Computed values

When ordered Cs2Mg0.5Cd0.5Sn in C2/m (C2/m configuration, 33% heteroatomic pairs) is calculated with TM (remark: doubtful: it includes the strain energy of another functional's geometry), the formation enthalpy is -0.2 eV per atom.
When ordered Sr1.5Ca1.5Zn in Pmma is calculated with PET-OMat-S (machine-learned potential), the formation enthalpy is -0.1 eV per atom.
When TaNiGa in P-62m is calculated with DFT (PBEsol), the formation enthalpy is -0.4 eV per atom.
When CaPb2 in R-3m is calculated with RPA@r²SCAN, the formation enthalpy is -0.3 eV per atom.
We ran PET-OMat-S (machine-learned potential) on CsSnBiBr6 in P312 and found that its formation enthalpy is -1.2 eV per atom.
We ran HSE06 hybrid DFT on V7Pd9 in I4/mmm and found that its formation enthalpy is -0.2 eV per atom.
We ran DFT-LDA on CuSbSe in Pmn21 (remark: doubtful: it includes the strain energy of another functional's geometry) and found that its formation enthalpy is -0.1 eV per atom.
We ran PET-OMat-S (machine-learned potential) on Sn5SSe4 in I4/m and found that its formation enthalpy is -0.4 eV per atom.
We ran DFT-LDA on PbZn3SSe3 in P3m1 (remark: doubtful: it includes the strain energy of another functional's geometry) and found that its formation enthalpy is -0.5 eV per atom.
We ran HSE06+D3(BJ) on NbMo3S2Se6 in P3m1 (remark: doubtful: it includes the strain energy of another functional's geometry) and found that its formation enthalpy is -0.8 eV per atom.
When La5P4Sb in R-3m is calculated with SevenNet-l3i5 (machine-learned potential), the formation enthalpy is -1.5 eV per atom.
We ran HSE06 hybrid DFT on ordered CsCaP0.5As0.5 in I-4m2 and found that its formation enthalpy is -0.9 eV per atom.
We ran r2SCAN meta-GGA on ordered SnW0.5Mo0.5S4 in P3m1 (remark: doubtful: it includes the strain energy of another functional's geometry) and found that its formation enthalpy is -0.5 eV per atom.
We ran PET-OMat-S (machine-learned potential) on Ca3Ag2Ga in P4/mmm and found that its formation enthalpy is -0.4 eV per atom.
When V4TaIr5 in P4/mmm is calculated with TM (remark: doubtful: it includes the strain energy of another functional's geometry), the formation enthalpy is -0.5 eV per atom.
When Cd2Ru3O8 in C2/m is calculated with MACE-MPA-0 (machine-learned potential), the formation enthalpy is -1.1 eV per atom.